DFT results

Pt<sub>4</sub>Ag in R-3m, rhombohedral, neutral Ag vacancy (VAg), supercell of 35 atoms by DFT (r2SCAN) → mean outward shift of the defect site's first shell of neighbours -0.041 Å, largest shift of a host atom 0.055 Å
wolframite indium orthoniobate, Mo dopant on an In site (MoIn), 1/4 substitution by B3PW91 (remark: doubtful) → computed widest gap near the Fermi level 2.443 eV